First-principles data

We ran r2SCAN on hafnium monosulfide (HfS) in I4_1md, No. 109 and found that its mean Bader charge (Hf) is 1.45 e and its mean Bader charge (S) is -1.45 e.